{"compound": "a-InGaZnO4", "system": "O atom (bonded to 1 In and 2 Ga; 3.21 Å from the defect) at an O vacancy (charge +2; the missing O was bonded to 2 In and 1 Ga; nearest metals In at 2.3 Å, Ga at 2.9 Å, In at 3.0 Å, Ga at 3.7 Å and Ga at 3.8 Å)", "method": "LAK on r2SCAN geometries", "remark": "such values missed their lab check; a learned potential made the glass", "¹⁷O quadrupole coupling C_Q (eQV_zz/h) [MHz]": 4.45}